First-principles data

formula	space group	case	theory	remark	result
substitutional Ag on the Ni site at the Σ3 (112)[1-10] symmetric tilt grain boundary of CsCl-type NiAl	-	one segregated atom for every 0.80 nm² of boundary	r2SCAN meta-GGA	not checked against measurements	effect of solute on work of separation, per solute atom, Rice-Wang (positive = cohesion-enhancing, negative = embrittling), ground-state solute site on either fracture surface -1.14 eV; segregation-induced change in ideal work of fracture per unit area, solute at its most stable site on either fracture surface -0.23 J/m²; fracture-surface segregation energy, lowest over the sites of both surfaces, relative to substitutional solute in bulk NiAl (negative = attractive) -1.49 eV
amorphous In-Ga-Zn oxide (In:Ga:Zn = 5:1:6)	-	Zn atom (bonded to 5 O; 2.98 Å from the defect) at interstitial H (charge -1; as H on metal; nearest metals In at 1.9 Å, Zn at 1.9 Å, Zn at 3.0 Å, In at 3.1 Å and In at 3.3 Å)	r2SCAN meta-GGA	not checked against measurements; a learned potential made the glass; usually not the lowest form at this charge; without the cell's charged background, about 0.2 eV higher per unit of positive charge; with the core hole its sign may differ	initial-state zinc 1s core-electron binding energy minus its mean value in the film without defects -0.12 eV; defect-induced initial-state shift in the Zn 1s binding energy of the same atom 0.05 eV
Al substituting for Ir at the Σ3 (111)[1-10] symmetric tilt grain boundary in CsCl-type IrAl	-	substituting on the most compressed Ir site, one antisite atom per 0.62 nm²	r2SCAN meta-GGA	not checked against measurements	impurity segregation energy with respect to a substitutional lattice site in bulk IrAl (negative if bound) -0.95 eV
(2×1)-reconstructed Ge(100) surface with each dimer capped by one OH and one H and all OH on the same side of the row	-	band of the bend of OH bonded to Ge (the lower in wavenumber of 2 such; one mode per cell) at the reacting site after the step O-H* + Hf(NEtMe)4 → O-Hf(NEtMe)3* + HNEtMe, computational cell 1.3 nm² in area	rev-vdW-DF2	not checked against measurements; the product may have lower forms	integrated IR absorption intensity per cell, polarised along the surface normal 13 km/mol
gas-phase dissociative electron attachment e⁻ + Si(SiMe3)Cl2 → Si(SiMe3)Cl⁻ + Cl	-	-	CCSD(T)//ωB97X-D3(BJ)	not checked against measurements	thermochemical threshold E_th(0 K) 2.16 eV
wurtzite gallium nitride	-	nitrogen vacancy, charge 0, spin 1/2, about Cs symmetry, nucleus: N with 4 Ga at 1.94 to 1.95 Å, 3.82 Å from the atom with the most spin, mean of 2 alike	r²SCAN on HSE06 geometries	in a test radical the isotropic part was over 25% off the all-electron value	¹⁴N Fermi contact hyperfine constant 22.2 MHz; axial part b of the ¹⁴N hyperfine interaction (A∥ = a_iso + 2b) 1.72 MHz
Mo(110) slab with a p(2×1) array of O adatoms in threefold-coordinated hollows (½ monolayer)	-	F atom (in C2F3O2; bonded to C; one of 3 alike) of reacted CF3COOH (split into C2F3O2 (on Mo) and H (on Mo)), 0.89 nm⁻² coverage	RPBE ΔSCF on r²SCAN+rVV10 geometries	its lab check passed, but had no case like this; other products may be lower	F 1s core-level binding energy relative to E_F (calibrated against one experimental peak) 688.00 eV
dissociation of adsorbed C2H5 into adsorbed CH3 and CH2 on the Si-terminated TaSi2(10-12) surface	-	-	harmonic transition-state theory on optB88-vdW//rev-vdW-DF2	the same calculation in rev-vdW-DF2 missed its lab check on barriers; the surface itself rearranges	common logarithm of the rate constant of the back reaction in s⁻¹ per site, at 300 °C and unit coverages -4.0
Si(111), with one H on each top Si atom	-	etch step (*Si)3Si• + HBr(g) → (*Si)3SiBr + H(g) (the dangling bond taking Br from HBr), 1.15 nm² cell	RPBE//r²SCAN+rVV10	not checked against measurements	energy of adsorption before reaction (negative = favourable) -0.08 eV; reaction energy from separated reactants to separated products 0.53 eV; reaction energy before product desorption (relative to isolated reactants) 0.56 eV; energy required to desorb the volatile reaction product -0.04 eV
the gas-phase ion-pair formation e⁻ + NbFCl → NbCl⁺ + F⁻ + e⁻	-	-	ωB97M-V//ωB97X-D3(BJ)	not checked against measurements	thermochemical threshold E_th(0 K) 10.27 eV
a single Co adatom on Co(0001) with Ag in a quarter of its top layer	-	-	RPBE	not checked against measurements; the added element's arrangement is assumed	hopping diffusion barrier E_hop along the lowest-barrier direction 0.926 eV; activation energy for adatom exchange with a surface atom 1.243 eV
CHNH adsorbed on the Al/Rh termination of RhAl(110)	-	-	rev-vdW-DF2	-	adsorbate net charge from Bader charge analysis -0.71 e; work function change upon adsorption at one adsorbate per 1.01 nm² -0.56 eV; highest-frequency harmonic mode of the adsorbate 3324 1/cm
tetragonal (P42/nmc) ZrO2 with Ba on 3.12% of the cation sites and compensating vacancies on 1.56% of the O sites	-	clamped to the polar phase's (001) plane at 0% biaxial strain, in its own lowest orientation, one quasi-random Zr31BaO63 cell	HSE06 on r²SCAN+rVV10 geometries	not checked against measurements	calculated energy gap (counting any defect levels) 5.60 eV
hexagonal SiC (silicon carbide)	#186	substitutional S on the Si site at the (4,4) quadruple Shockley stacking fault on the (0001) plane, polytype 4H, Zhdanov numbers along the outward normal of the Si face, net charge 0	r²SCAN (VASP)	-	Bader charge on S at the site closest to the fault plane 0.1 e; distance from S on the site closest to the fault plane to its nearest C neighbor 1.787 Å; off-center displacement of S at the site closest to the fault plane 0.59 Å; Bader charge on S in the bulk-like region far from the fault 0.3 e; d_min(S–C) far from the fault 1.805 Å; off-site shift Δr(S) at a site remote from the fault 0.25 Å
dissociative electron ionisation of an isolated AsH molecule (products: As, H⁺, 2 e⁻)	-	-	r²SCAN-D4//ωB97X-D3(BJ)	not checked against measurements	thermochemical threshold E_th(0 K) 16.44 eV
hexagonal CaZn5	#191	no grain boundaries, completely diffuse surface scattering, orientation average	r²SCAN + a Boltzmann size-effect model	not checked against measurements; its bulk resistivity comes from a calculation that missed its lab check	295 K resistivity of a square nanowire, 5 nm × 5 nm cross-section 37.7 μΩ-cm; 295 K resistivity of a square nanowire, 10 nm × 10 nm cross-section 24.8 μΩ-cm; 295 K resistivity of a square nanowire, 20 nm × 20 nm cross-section 18.4 μΩ-cm; 295 K resistivity of a square nanowire, 50 nm × 50 nm cross-section 14.7 μΩ-cm